Simulation summary

PBE+D3(BJ) run on ordered W0.75Mo0.25Se2 in Pmm2, biaxial ε∥ = -0.75%, (010) plane finished: directional harmonic mean hole mass ⟨1/mh*⟩⁻¹ = 0.907 m_e, energy relative to the unstrained structure = 1.794 meV/atom, average in-plane stress (σxx + σyy)/2 (tensile > 0) = -1.784 GPa